First-principles data

We ran binary-encounter-Bethe (BEB) theory on G0W0 levels//ωB97X-D3(BJ) on gaseous MoO2S (name: dioxosulfidomolybdenum) (remark: not checked against measurements) and found that its peak total electron-impact ionization cross section is 11.6 Å² and its electron energy at the peak of the ionization cross section is 77 eV.
When gaseous Ge(SH)3 (name: tris(sulfanyl)germanium) is calculated with binary-encounter-Bethe (BEB) theory on G0W0 levels//ωB97X-D3(BJ) (remark: this method missed its lab check), the peak total electron-impact ionization cross section is 16.8 Å².
When gaseous SeF3 (name: selenium trifluoride) is calculated with binary-encounter-Bethe (BEB) theory on G0W0 levels//ωB97X-D3(BJ) (remark: this method missed its lab check), the peak total electron-impact ionization cross section is 6.99 Å².
When gaseous AsOF3 (name: trifluorooxoarsenic) is calculated with binary-encounter-Bethe (BEB) theory on G0W0 levels//ωB97X-D3(BJ) (remark: this method missed its lab check), the peak total electron-impact ionization cross section is 7.47 Å².
When gaseous AlH3(C2H4) (name: (ethylene)trihydridoaluminium) is calculated with binary-encounter-Bethe (BEB) theory on G0W0 levels//ωB97X-D3(BJ) (remark: this method missed its lab check), the peak total electron-impact ionization cross section is 10.0 Å².
When gaseous TaCpCl4 (name: tetrachloro(cyclopentadienyl)tantalum) is calculated with binary-encounter-Bethe (BEB) theory on G0W0 levels//ωB97X-D3(BJ) (remark: not checked against measurements), the peak total electron-impact ionization cross section is 30.1 Å² and the electron energy at the peak of the ionization cross section is 69 eV.
When gaseous CoH2 (name: cobalt dihydride) is calculated with binary-encounter-Bethe (BEB) theory on G0W0 levels//ωB97X-D3(BJ) (remark: not checked against measurements), the peak total electron-impact ionization cross section is 4.78 Å² and the electron energy at the peak of the ionization cross section is 74 eV.
We ran binary-encounter-Bethe (BEB) theory on G0W0 levels//ωB97X-D3(BJ) on gaseous MgH(NMe2) (name: (dimethylamido)hydridomagnesium) (remark: this method missed its lab check) and found that its peak total electron-impact ionization cross section is 12.4 Å².
We ran binary-encounter-Bethe (BEB) theory on G0W0 levels//ωB97X-D3(BJ) on gaseous RhCp(C4H6) (name: (butadiene)(cyclopentadienyl)rhodium) (remark: not checked against measurements) and found that its peak total electron-impact ionization cross section is 30.6 Å² and its electron energy at the peak of the ionization cross section is 71 eV.
We ran binary-encounter-Bethe (BEB) theory on Hartree-Fock orbitals with an ωB97M-V threshold on gaseous Mg(EtCp) (name: (ethylcyclopentadienyl)magnesium) (remark: this method missed its lab check) and found that its peak total electron-impact ionization cross section is 19.3 Å².
We ran binary-encounter-Bethe (BEB) theory on G0W0 levels//ωB97X-D3(BJ) on gaseous SeH(NiPr2) (name: (diisopropylamido)hydridoselenium) (remark: this method missed its lab check) and found that its peak total electron-impact ionization cross section is 25.1 Å².
When gaseous IrO2I (name: iododioxoiridium) is calculated with binary-encounter-Bethe (BEB) theory on G0W0 levels//ωB97X-D3(BJ) (remark: not checked against measurements), the peak total electron-impact ionization cross section is 13.0 Å² and the electron energy at the peak of the ionization cross section is 75 eV.
We ran binary-encounter-Bethe (BEB) theory on G0W0 levels//ωB97X-D3(BJ) on gaseous In(EtCp)Me (name: (ethylcyclopentadienyl)(methyl)indium) (remark: this method missed its lab check) and found that its peak total electron-impact ionization cross section is 26.8 Å².
When gaseous PCl3 (name: phosphorus trichloride) is calculated with binary-encounter-Bethe (BEB) theory on Hartree-Fock orbitals with an ωB97M-V threshold (remark: this method missed its lab check), the peak total electron-impact ionization cross section is 12.0 Å².
We ran binary-encounter-Bethe (BEB) theory on G0W0 levels//ωB97X-D3(BJ) on gaseous PtCp(OH) (name: (cyclopentadienyl)(hydroxo)platinum) (remark: not checked against measurements) and found that its peak total electron-impact ionization cross section is 21.4 Å² and its electron energy at the peak of the ionization cross section is 74 eV.
We ran binary-encounter-Bethe (BEB) theory on Hartree-Fock orbitals with an ωB97M-V threshold on gaseous AsMe2(NHtBu) (name: (tert-butylamino)dimethylarsine) (remark: this method missed its lab check) and found that its peak total electron-impact ionization cross section is 22.7 Å².
We ran binary-encounter-Bethe (BEB) theory on Hartree-Fock orbitals with an ωB97M-V threshold on gaseous SiMe2(NHSiMe3) (name: dimethyl(trimethylsilylamido)silicon) (remark: this method missed its lab check) and found that its peak total electron-impact ionization cross section is 23.2 Å².
We ran binary-encounter-Bethe (BEB) theory on Hartree-Fock orbitals with an ωB97M-V threshold on gaseous Ca(OH) (name: hydroxocalcium) (remark: this method missed its lab check) and found that its peak total electron-impact ionization cross section is 6.70 Å².
When gaseous c-C5HF7 (name: 1,3,3,4,4,5,5-heptafluorocyclopentene) is calculated with binary-encounter-Bethe (BEB) theory on G0W0 levels//ωB97X-D3(BJ) (remark: this method missed its lab check), the peak total electron-impact ionization cross section is 15.8 Å².
When gaseous As(CF3)3 (name: tris(trifluoromethyl)arsine) is calculated with binary-encounter-Bethe (BEB) theory on Hartree-Fock orbitals with an ωB97M-V threshold (remark: this method missed its lab check), the peak total electron-impact ionization cross section is 14.6 Å².
When gaseous GeMe3(SiCl3) (name: trimethyl(trichlorosilyl)germane) is calculated with binary-encounter-Bethe (BEB) theory on G0W0 levels//ωB97X-D3(BJ) (remark: this method missed its lab check), the peak total electron-impact ionization cross section is 26.3 Å².
We ran binary-encounter-Bethe (BEB) theory on Hartree-Fock orbitals with an ωB97M-V threshold on gaseous Sb(NMe2) (name: (dimethylamido)antimony) (remark: this method missed its lab check; a ground state's spin is unsure) and found that its peak total electron-impact ionization cross section is 12.6 Å².
When gaseous ZnMe (name: methylzinc) is calculated with binary-encounter-Bethe (BEB) theory on Hartree-Fock orbitals with an ωB97M-V threshold (remark: this method missed its lab check), the peak total electron-impact ionization cross section is 6.50 Å².
When gaseous MoCl5(thf) (name: pentachloro(tetrahydrofuran)molybdenum) is calculated with binary-encounter-Bethe (BEB) theory on G0W0 levels//ωB97X-D3(BJ) (remark: not checked against measurements), the peak total electron-impact ionization cross section is 35.3 Å² and the electron energy at the peak of the ionization cross section is 71 eV.